First-principles data

Ta4VCN4 (Cm), +3% uniaxial strain along [001]
functional: PET-MAD-S 1.6 (machine-learned potential)
E(ε) − E(0): 14.03 meV per atom
uniaxial normal stress (compression negative): 13.64 GPa

In2GaAlO6 (Cm, #8), uniaxial strain ε = +0.75% along [010]
functional: MACE-MPA-0 (machine-learned potential)
E(ε) − E(0): 0.379 meV per atom
uniaxial normal stress (compression negative): 1.315 GPa

ScIn2N3 (Cmc21), +0.5% uniaxial strain along [001]
functional: PBEsol
E(ε) − E(0): 0.132 meV per atom
uniaxial normal stress (compression negative): 0.541 GPa

Pt2CuAl (P4/mmm), +2.4% uniaxial strain along [001]
functional: EAM (force field)
remark: doubtful: it relaxed to a cell whose proportions differ from the given one's by over 8%
E(ε) − E(0): 3.008 meV per atom
uniaxial normal stress (compression negative): 2.944 GPa

Sc3AlN4 (C2/m, #12), -2.4% (001) biaxial strain
functional: LDA
E(ε) − E(0): 19.72 meV per atom
direction-averaged in-plane stress σip (positive for tension): -13.47 GPa

Sr2NbTiO6 (P4/mmm, #123), [110], [001] shear strain component = +2.25%
functional: CHGNet 0.3.0 (machine-learned potential)
E(ε) − E(0): 1.019 meV per atom
shear stress τ: 1.102 GPa

InAlP2 (P-4m2, #115), +1.6% (001) biaxial strain, out-of-plane dimension fixed
functional: LDA
E(ε) − E(0): 6.226 meV per atom
direction-averaged in-plane stress σip (positive for tension): 2.703 GPa

ZrSi2O6 (C222, #21), uniaxial strain ε = -2% along [100]
functional: rigid-ion Morse (force field)
E(ε) − E(0): 2.069 meV per atom
uniaxial normal stress (compression negative): -1.842 GPa

Ruddlesden-Popper Sr2HfO4, -1.6% (100) biaxial strain
functional: PBE
E(ε) − E(0): 7.780 meV per atom
direction-averaged in-plane stress σip (positive for tension): -4.970 GPa

Ta3NbV2N6 (P321), +1.6% biaxial strain in the (0001) plane
functional: PET-OMat-S (machine-learned potential)
E(ε) − E(0): 10.51 meV per atom
direction-averaged in-plane stress σip (positive for tension): 9.306 GPa

Mg2ZnCl6 (C2/m, #12), -1% (001) biaxial strain
functional: MACE-MPA-0+D3(BJ) (machine-learned potential)
E(ε) − E(0): 1.332 meV per atom
direction-averaged in-plane stress σip (positive for tension): -0.999 GPa

GaBP2 (R3m, #160), -3% (0001) biaxial strain
functional: r2SCAN
E(ε) − E(0): 24.38 meV per atom
direction-averaged in-plane stress σip (positive for tension): -8.637 GPa

Au5Pd3Sn8 (P-3m1, #164), +0.75% (0001) biaxial strain
functional: PET-MAD-S 1.6 (machine-learned potential)
E(ε) − E(0): 1.137 meV per atom
direction-averaged in-plane stress σip (positive for tension): 1.109 GPa

PbSrTi2O6 (P4/mmm, #123), [110], [001] shear strain component = +4.5%
functional: PBE
E(ε) − E(0): 7.793 meV per atom
shear stress τ: 4.541 GPa

ZnTe, +2.4% (001) biaxial strain
functional: LDA
E(ε) − E(0): 5.707 meV per atom

YScN2 (P4/mmm, #123), uniaxial strain ∥ [110]: +2%, transverse dimensions constant
functional: vdW-DF2
E(ε) − E(0): 4.927 meV per atom
uniaxial normal stress (compression negative): 5.473 GPa

In2AuGaP4 (Pmm2, #25), +2.4% (100) biaxial strain
functional: PET-MAD-S 1.6 (machine-learned potential)
E(ε) − E(0): 8.818 meV per atom
direction-averaged in-plane stress σip (positive for tension): 2.588 GPa

YW6P4Cl4 (P-1, #2), uniaxial strain ε = -2.4% along [010]
functional: PET-MAD-S 1.6 (machine-learned potential)
E(ε) − E(0): 5.082 meV per atom
uniaxial normal stress (compression negative): -3.814 GPa

BaSrTi2O6 (Cm, #8), -1.6% (010) biaxial strain
functional: rigid-ion Morse (force field)
remark: doubtful
E(ε) − E(0): 7.177 meV per atom
direction-averaged in-plane stress σip (positive for tension): -5.925 GPa

rock-salt LaP, [110], [001] shear strain component = +2.4%
functional: AM05
E(ε) − E(0): 1.666 meV per atom
shear stress τ: 0.810 GPa

CaCO3 (Pnma, #62), +2.4% (001) biaxial strain
functional: PBE
E(ε) − E(0): 3.506 meV per atom
direction-averaged in-plane stress σip (positive for tension): 1.982 GPa

ZrSnSSe3 (P3m1, #156), -1% (0001) biaxial strain
functional: PBE+D3(BJ)
E(ε) − E(0): 2.178 meV per atom
direction-averaged in-plane stress σip (positive for tension): -1.419 GPa

Mo2SeS3, sheet, +1.6% biaxial strain in its plane
functional: CHGNet 0.3.0 (machine-learned potential)
E(ε) − E(0): 7.179 meV per atom
average in-plane stress (tensile positive): 2.272 N/m

Zn2GaIn3O8 (R-3m), -2.4% biaxial strain in the (0001) plane
functional: PET-OMat-S (machine-learned potential)
E(ε) − E(0): 12.75 meV per atom
direction-averaged in-plane stress σip (positive for tension): -6.939 GPa